Computed values

## an NbOI2-type monolayer of NbOBr2, at +4% biaxial strain, in a form with no polar shift, on the polar form's lattice
r2SCAN+rVV10 results
remark: not checked against measurements
E − E_polar: 338.21 meV per 8-atom cell

## single layer of NbOI₂-type NbOCl₂, at -2% strain along the halogen-bridged axis with the other axis held, in a form with no polar shift, on the polar form's lattice
DFT (r2SCAN) results
remark: not checked against measurements
E − E_polar: 59.16 meV per 8-atom cell

## single-layer NbOI₂ with the NbOI₂ structure, in a form with no polar shift, on its own relaxed lattice
DFT (r2SCAN) results
remark: not checked against measurements
E − E_polar: 18.63 meV per 8-atom cell